Simulation summary

SevenNet-l3i5 (machine-learned potential) predicts that rutile germanium dioxide (100) in #136 (t_film = 11.2 Å) has a surface energy of 0.79 J/m².
DFT (PBEsol) predicts that a neutral N vacancy (next to 3 Sn) in Sn3Si3N8 in P-6 (28-atom cell) (remark: doubtful: the cell's symmetry or starting geometry may have kept it from a lower structure) has a calculated widest gap near the Fermi level of 1.230 eV.
DFT (PBE) gives the (100) surface of CoNiGe2 in Pmn21 (5.1 Å film) a mean distance to the nearest neighbour of 2.323 Å, a distance between the film's outermost nuclei of 3.339 Å and a shortest distance between two atoms of 2.304 Å.
r2SCAN meta-GGA predicts that the (11-20) surface plane of WMo2CrN4 (tungsten molybdenum chromium nitride) in #164 (t_film = 7.0 Å) (remark: doubtful) has a work function of 4.31 eV.